First-principles data

GeSiO4 (space group P21), [001], [010] shear strain component = +2.25% / HSE06@PBE / computed band gap E_g: 5.90 eV
LiAlSn2P4 (space group I-4) / PET-OMat-S (machine-learned potential) / E_form: -0.30 eV/atom
HfTiFe2H2 (space group Amm2), biaxially strained by +1.6% in the (001) plane / DFT (PBE) (remark: doubtful) / magnetic moment per atom: 0.03 μ_B/atom
Fe3Si (space group Pm-3m) / DFT (PBEsol) / density: 7.424 g/cm3 / mean NN distance: 2.492 Å / unit-cell parameter a: 3.524 Å / ⟨d⟩ from the Fe site to its 12 NNs: 2.492 Å; vs observed: Fe3Si (D0_3, Fm-3m): density = 7.25 g/cm³ (from lattice parameters)